DFT results

formula; case; method; remark; mean size of the quadrupole coupling C_Q of ⁶⁷Zn (over all) [MHz]; mean size of the quadrupole coupling C_Q of ⁶⁷Zn (over the 38 bonded to 4 O) [MHz]; mean size of the quadrupole coupling C_Q of ⁶⁷Zn (over the 3 bonded to 5 O) [MHz]
amorphous In-Ga-Zn oxide (In:Ga:Zn = 1:3:6); 42 Zn atoms, defect-free, quenched sample 7; r2SCAN; "such values missed their lab check; a learned potential made the glass"; 21.1; 20.5; 15.9